First-principles data

crystal	space group	theory	band-gap ZPR (fixed lattice) [meV]	band gap renormalization at 300 K (fixed lattice) [meV]
TlMgF3	Pm-3m	PBEsol's harmonic phonons	-489	-716